Calculated properties

4H-CSi, F_C–V_C, on the hexagonal site of C and the quasi-cubic site of C, net spin 1 μB at charge +2 and 0 μB at charge +1, in a metastable form at charge +2
functional: r²SCAN
remark: it has rearranged away from the named sites; such energies were too low in their lab check
vertical emission energy for radiative electron capture at charge state +2: 1.67 eV
vertical valence-band-to-defect transition energy, initial charge +2: 0.93 eV

monoclinic HfO2 (space group P21/c), Ta on Hf's site next to interstitial H, net spin 1 μB at charge -1 and 2 μB at charge -2, in a metastable form at charge -1
functional: HSE06
remark: the pair isn't bound at some charges; the host also self-traps holes; such energies were too low in their lab check
vertical PL energy, valence band hole captured by the defect at q = -2: 4.44 eV

c-Si, C_Si–C_Si, net spin 0 μB at charge 0 and 1 μB at charge -1
functional: DD-r²SCAN
remark: the spin is unsure; may be a broken-symmetry spin state; the pair isn't bound at some charges; such values missed their lab check
vertical emission energy for radiative electron capture at charge state 0: 0.52 eV
E_abs for electron photoemission to the conduction band from q = -1 (vertical): 0.68 eV
vertical PL energy, valence band hole captured by the defect at q = -1: 0.47 eV
vertical valence-band-to-defect transition energy, initial charge 0: 0.63 eV

wurtzite GaN, S_N–V_N, net spin 0 μB at charge +2 and 1 μB at charge +1
functional: HSE06
remark: the pair isn't bound at some charges; such energies were too low in their lab check
vertical emission energy for radiative electron capture at charge state +2: 0.11 eV
E_abs for electron photoemission to the conduction band from q = +1 (vertical): 1.59 eV
vertical PL energy, valence band hole captured by the defect at q = +1: 1.63 eV
vertical valence-band-to-defect transition energy, initial charge +2: 3.11 eV

monoclinic O2Zr (space group P21/c, monoclinic), Ba_Zr center, net spin 2 μB at charge +2 and 1 μB at charge +1
functional: HSE06
remark: the same atoms are lower as another defect; such energies were too low in their lab check
vertical emission energy for radiative electron capture at charge state +2: 3.28 eV

beta-Si3N4 (space group P63/m), Tc on Si's site, net spin 1 μB at charge -2 and 0 μB at charge -3, in a metastable form at charge -2
functional: HSE06
remark: one charge is never the lowest (negative U); such energies were too low in their lab check
vertical emission energy for radiative electron capture at charge state -2: 1.62 eV
E_abs for electron photoemission to the conduction band from q = -3 (vertical): 3.14 eV
vertical PL energy, valence band hole captured by the defect at q = -3: 2.63 eV
vertical valence-band-to-defect transition energy, initial charge -2: 4.15 eV

A-La2O3, Cr_La center, net spin 4 μB at charge -1 and 5 μB at charge -2, in a metastable form at charge -1
functional: DD-r²SCAN
remark: one charge is never the lowest (negative U); the spin is unsure; such values missed their lab check
vertical emission energy for radiative electron capture at charge state -1: 0.08 eV
E_abs for electron photoemission to the conduction band from q = -2 (vertical): 2.61 eV

C (space group Fd-3m), B on C's site next to a vacancy of C, net spin 0 μB at charge +1 and 1 μB at charge 0
functional: HSE06
remark: such energies were too low in their lab check
vertical emission energy for radiative electron capture at charge state +1: 4.32 eV
E_abs for electron photoemission to the conduction band from q = 0 (vertical): 4.55 eV
vertical PL energy, valence band hole captured by the defect at q = 0: 0.75 eV
vertical valence-band-to-defect transition energy, initial charge +1: 0.97 eV

anatase (O2Ti), Ge_Ti center, net spin 1 μB at charge +1 and 0 μB at charge 0
functional: HSE06
remark: such energies were too low in their lab check
vertical emission energy for radiative electron capture at charge state +1: 1.56 eV

beta-Ga2O3 (space group C2/m), Au on Ga's site, on the Ga site with 6 O neighbours at a mean 2.00 Å, net spin 1 μB at charge +1 and 0 μB at charge 0
functional: r²SCAN
remark: the host also self-traps holes; such energies were too low in their lab check
vertical PL energy, valence band hole captured by the defect at q = 0: 0.40 eV
vertical valence-band-to-defect transition energy, initial charge +1: 2.48 eV

diamond-cubic Ge (space group Fd-3m, cubic), N_Ge–O_i, net spin 0 μB at charge +1 and 1 μB at charge 0
functional: DD-r²SCAN
remark: such values missed their lab check
vertical emission energy for radiative electron capture at charge state +1: 0.38 eV
vertical valence-band-to-defect transition energy, initial charge +1: 0.33 eV

cubic O3Y2 (space group Ia-3, cubic), Bi_Y center, on the Y site with 6 O neighbours at a mean 2.28 Å, net spin 0 μB at charge +2 and 1 μB at charge +1
functional: r²SCAN
remark: one charge is never the lowest (negative U); such energies were too low in their lab check
vertical emission energy for radiative electron capture at charge state +2: 2.25 eV
E_abs for electron photoemission to the conduction band from q = +1 (vertical): 4.62 eV

α-Al2O3 (space group R-3c), interstitial Fe, net spin 1 μB at charge +3 and 0 μB at charge +2
functional: r²SCAN
remark: the spin is unsure; a lower electronic state was found; such energies were too low in their lab check
vertical emission energy for radiative electron capture at charge state +3: 4.69 eV
E_abs for electron photoemission to the conduction band from q = +2 (vertical): 6.86 eV
vertical PL energy, valence band hole captured by the defect at q = +2: 0.29 eV
vertical valence-band-to-defect transition energy, initial charge +3: 2.46 eV

ZrSiO4 (space group I41/amd), vacancy of Zr, net spin 1 μB at charge +1 and 0 μB at charge 0
functional: DD-r²SCAN
remark: such values missed their lab check
vertical emission energy for radiative electron capture at charge state +1: 4.19 eV
E_abs for electron photoemission to the conduction band from q = 0 (vertical): 7.30 eV
vertical PL energy, valence band hole captured by the defect at q = 0: 0.38 eV
vertical valence-band-to-defect transition energy, initial charge +1: 3.48 eV

ordered Hf0.5Zr0.5O2 (space group Pc, monoclinic), V_O–V_O, on the O site with 2 Hf + 2 Zr neighbours at a mean 2.19 Å and the O site with 2 Hf + 2 Zr neighbours at a mean 2.19 Å, net spin 1 μB at charge -1 and 0 μB at charge -2, in a metastable form at charge -2
functional: HSE06
remark: one charge is never the lowest (negative U); the host also self-traps holes; such energies were too low in their lab check
vertical PL energy, valence band hole captured by the defect at q = -2: 4.48 eV

2H-AlN, Si_Al–V_Al, net spin 2 μB at charge 0 and 1 μB at charge -1
functional: HISS
remark: such values missed their lab check
vertical emission energy for radiative electron capture at charge state 0: 3.20 eV
E_abs for electron photoemission to the conduction band from q = -1 (vertical): 4.99 eV
vertical PL energy, valence band hole captured by the defect at q = -1: 1.63 eV
vertical valence-band-to-defect transition energy, initial charge 0: 3.42 eV